{"formula": "am-InGaZnO₄", "case": "O atom (bonded to 2 In and 2 Zn; 3.90 Å from the defect) at an O vacancy (charge 0; the missing O was bonded to 1 In, 1 Ga and 2 Zn; nearest metals In at 1.7 Å, Ga at 1.7 Å, Zn at 2.4 Å, Zn at 2.8 Å and In at 3.6 Å)", "xc": "r2SCAN meta-GGA", "remark": "such values missed their lab check; a learned potential made the glass", "quadrupole coupling C_Q of ¹⁷O [MHz]": 2.72, "field-gradient asymmetry η": 0.55}